## reaction Co(iPr-amd)2* → Co(iPr-amd)* + iPr-amd* on Si-terminated CoSi2(111) precovered with 6.1 Co per nm², 1.49 nm² cell, iPr-amd: N,N'-diisopropylacetamidinate
harmonic transition-state theory on optB88-vdW//rev-vdW-DF2 results
remark: the same calculation in rev-vdW-DF2 missed its lab check on clean surfaces' barriers; DFT didn't follow the whole path; may be too fast, as any rise to the separated fragments isn't counted
log10 of the reactive sticking coefficient at 300 °C: 0.0

## CH3CH2I* → C2H5* + I* on Ir(111) with 1.9 hfac ligands per nm² preadsorbed, 1.61 nm² cell, hfac: hexafluoroacetylacetonate
harmonic transition-state theory on rev-vdW-DF2 results
remark: this method missed its lab check on clean surfaces' barriers; any barrier to entering the layer is left out; further bonds break past the saddle
log10 of the reactive sticking coefficient at 300 °C, neglecting site blocking by the layer: 0.0

## the reaction TiBr4* → TiBr3* + Br* on Al-terminated Al3Ti(110) precovered with 17.1 H per nm², 1.4 nm² cell
harmonic transition-state theory on r²SCAN+rVV10//rev-vdW-DF2 results
remark: the same calculation in rev-vdW-DF2 missed its lab check on clean surfaces' barriers; the layer rearranges into a higher form than its reference, and a lower one may exist; the search may have missed a lower arrangement of the layer; any barrier to entering the layer is left out; may be too fast, as any rise to the separated fragments isn't counted
log10 of the reactive sticking coefficient at 300 °C, neglecting site blocking by the layer: 0.0

## reaction Ni(CH2CHCH2)(Cp)* → Ni(Cp)* + CH2CHCH2* on Ni/Si-terminated NiSi(111) precovered with 2.6 N(CH3)2 per nm², slab cell with a surface area of 1.16 nm²
harmonic transition-state theory on RPBE//rev-vdW-DF2 results
remark: the barrier may be too high, as the path starts above the reactants' lowest state; the layer rearranges into a higher form than its reference, and a lower one may exist; any barrier to entering the layer is left out; may be too fast, as any rise to the separated fragments isn't counted
log10 of the reactive sticking coefficient at 300 °C, neglecting site blocking by the layer: -21.1